crystal, system, theory, remark, adsorption energy penalty vs. the clean surface (positive = weaker binding) [eV]
MoF5 adsorbed on Mo(110) precovered with 7.1 F per nm², 1.12 nm² cell, RPBE//rev-vdW-DF2, "the same calculation in rev-vdW-DF2 missed its lab check on clean surfaces; the layer rearranges into a higher form than its reference, and a lower one may exist; it may split as it lands; an adsorbed state may be short-lived", 1.10
SiH₄ on the Si-terminated tetragonal MoSi₂(112) surface at an initial Mo coverage of 19.4 atoms/nm², supercell area of 1.24 nm², rev-vdW-DF2, this method missed its lab check on clean surfaces; the surface itself rearranges; it may split as it lands; it binds differently on the clean surface, -2.26
CH₃C(O)CHC(CH₂)O adsorbed on the Rh(111) surface precovered with 23.5 × 10^14 B atoms/cm², supercell area of 1.57 nm², rev-vdW-DF2, this method missed its lab check on clean surfaces; the surface itself rearranges; the layer has a lower arrangement that the search missed; the search may have missed a lower arrangement of the layer; the clean surface's cell may differ in width, -2.06
NH3 adsorbed on Ru(0001) precovered with 1.3 dmbd per nm², "1.59 nm² cell, dmbd: 2,3-dimethylbutadiene", r²SCAN+rVV10//rev-vdW-DF2, the same calculation in rev-vdW-DF2 missed its lab check on clean surfaces; the clean surface's cell may differ in width, 0.22
cyclo[CCH2CH2CHCHCH2CH2CH] adsorbed on Ir(111) precovered with 5.0 O per nm², supercell area of 1.61 nm², optB88-vdW//rev-vdW-DF2, the same calculation in rev-vdW-DF2 missed its lab check on clean surfaces; the clean surface's cell may differ in width, 0.20
AlH3(N(CH3)3) adsorbed on Al-terminated θ-CuAl2(001) precovered with 2.2 dmap per nm², "1.83 nm² cell, dmap: 1-dimethylamino-2-propoxide", optB88-vdW//rev-vdW-DF2, the same calculation in rev-vdW-DF2 missed its lab check on clean surfaces; the surface itself rearranges; the clean surface's cell may differ in width, 0.70
acac adsorbed on Si-terminated CoSi2(111) precovered with 4.0 Si per nm², "1.49 nm² cell, acac: acetylacetonate", RPBE//rev-vdW-DF2, the same calculation in rev-vdW-DF2 missed its lab check on clean surfaces; the surface itself rearranges; the clean surface's cell may differ in width, -0.45
Si₂Cl₆ on Si-terminated NbSi₂(101̄2) with a preadsorbed CH₃O density of 3.9 × 10¹⁴ cm⁻², supercell area of 1.53 nm², optB88-vdW//rev-vdW-DF2, "the same calculation in rev-vdW-DF2 missed its lab check on clean surfaces; the surface itself rearranges; the layer rearranges into a higher form than its reference, and a lower one may exist; an adsorbed state may be short-lived; it binds differently on the clean surface", -0.38